When sulfur at the bromine position in rhombohedral Br₆SnZr (R3̄) (1 of 24 replaced) is calculated with TASK, the calculated widest band gap in the vicinity of the Fermi level is 1.609 eV and the calculated HOMO-LUMO gap is 0.000 eV.